First-principles data

Within r2SCAN, rutile-type ruthenium oxide (under biaxial strain of -2% in the (001) plane) is found to have an electronic density of states near the Fermi level (within about 0.2 eV) of 0.476 states/eV per atom, a strain energy Es of 12.44 meV per atom and a direction-averaged in-plane stress σip (positive for tension) of -9.614 GPa.
Within PBEsol, NaBaHgSb (F-43m) is found to have an isotropic shear modulus μ (Hill approximation) of 12.28 GPa, a VRH-averaged elastic modulus E of 32.34 GPa, an elastic constant C11 of 49.49 GPa, an elastic constant C12 of 19.32 GPa and an elastic constant C44 of 10.70 GPa.
Sc2In4Te3S5 (Pm) was studied in r²SCAN+D3(BJ), where its calculated band gap equals 0.00 eV.
Within r2SCAN, MnOs6Ga (P-6m2) is found to have an electronic density of states near the Fermi level (within about 0.2 eV) of 1.008 states/eV per atom.
C10H2F2O2S2 (C2/c) was studied in r²SCAN+D3(BJ), where its ρ_calc equals 1.832 g/cc, its ⟨dNN⟩ equals 1.304 Å, its lattice parameter along the a axis equals 22.16 Å, its unit-cell parameter b equals 4.999 Å, its c lattice constant equals 17.29 Å and its conventional-cell β equals 104.1 degrees.
Within WC, CaIn2Pb (P4/mmm) is found to have a θD from the mean sound velocity of 171.7 K.
Within LDA (VWN), PbCd5S4Se2 (P3m1) is found to have a calculated band gap of 0.50 eV.
Within r2SCAN, Mo4Cr3WMn4In4 (P-43m) (remark: doubtful) is found to have an electronic density of states near the Fermi level (within about 0.4 eV) of 0.586 states/eV per atom, a spin polarization P close to the Fermi level of 12.31 % and a largest atomic spin magnetic moment of 3.766 Bohr magnetons.
VFeNi2 (P4/mmm) (+1% (001) biaxial strain, out-of-plane dimension fixed) was studied in PBEsol (remark: doubtful), where its ⟨dNN⟩ equals 2.466 Å, its shortest V nearest-neighbour distance equals 2.466 Å and its largest V–ligand distance in the first coordination shell equals 2.524 Å.
Co7Al (Fm-3m) (+1.6% biaxial strain in the (001) plane) was studied in r2SCAN, where its calculated band gap equals 0.00 eV.
Within r2SCAN, TiRh4Zn2Ge (I4mm) is found to have a V/N of 13.6 Å³ per atom.
Ga2AsBi (I-42d) was studied in optPBE-vdW, where its elastic constant C44 equals 34.36 GPa, its Poisson's ratio from the Hill-averaged bulk and shear moduli equals 0.245, its longitudinal wave speed cL in a polycrystal equals 3.613 km s⁻¹, its S-wave velocity of the polycrystalline material equals 2.099 km s⁻¹ and its θD from the mean sound velocity equals 226.8 K.